{"compound": "uncovered (111) face of aluminum", "system": "surface Al atom (bonded to 3 Al, and to O, C and W of the adsorbate; 0.9 Å above the adsorbate-free surface's top heavy atom) beside reacted W(CO)6 (split into C6O5W (on Al) and O (on Al)), areal coverage of 0.91 per square nanometer", "method": "r2SCAN+rVV10", "remark": "other products may be lower", "minimum Al–Al bond length [angstrom]": 2.80, "length of the longest aluminum–aluminum bond [angstrom]": 3.00, "aluminum–oxygen bond distance to the adsorbate [angstrom]": 1.82, "aluminum–carbon bond distance to the adsorbate [angstrom]": 1.93, "aluminum–tungsten bond distance to the adsorbate [angstrom]": 2.77}